Simulation summary

Formula & System & Method & Remark & Ligand uptake energy (negative = exothermic) [eV] \\
\hline
(001)-oriented CuCl2 surface & reaction Cu* + Cl* + Hhfac(g) → Cu(hfac)* + HCl(g) at a top Cu atom (originally bonded to 4 Cl), surface area of 1.67 nm² per cell & rev-vdW-DF2//r²SCAN+rVV10 & not checked against measurements; a lower magnetic state may exist; its electronic state is in doubt & 1.35 \\
clean β-Ga2O3(010) surface & reaction Ga(OCH3)2* + CH3OH(g) → Ga(OCH3)3* + H* (on O) at a top Ga atom (originally bonded to 3 O), surface area of 1.37 nm² per cell & ωB97M-V//r²SCAN+rVV10 & not checked against measurements; the surface is metastable, as it has a lower form & -1.38 \\